Simulation summary

| Formula | System | Theory | Remark | Result |
|---|---|---|---|---|
| interstitial O near the interface of amorphous HfO2 on amorphous InGa3Zn2O8 | 2.5 Å into the amorphous HfO2 from interface 1, bonded to 2 Hf + 1 O at charge +2, bonded to 3 Hf + 1 Zn at charge -2 | HISS | one site in one model; a metastable level in HSE06; the defect moves or rebonds away from this site; its depth differs with its charge; the same calculation in HSE06 missed its lab check | E(+2/+1) − EV, with EV of amorphous InGa₃Zn₂O₈ 1.99 eV |
| N substituting for O, with H added, near the a-Al₂O₃/a-InGa₃Zn₂O₈ interface | within non-crystalline InGa₃Zn₂O₈, 0.2 Å from interface no. 1 | HISS | one site in one model; a metastable level in HSE06; the passivant doesn't stay bonded at the defect; a nearby site is lower; a lower state of another sort isn't counted; includes a wider rearrangement of the stack; an unsure charge correction; its depth differs with its charge; the same calculation in HSE06 missed its lab check | E(+4/+3) − EV, with EV of amorphous InGa₃Zn₂O₈ 2.56 eV |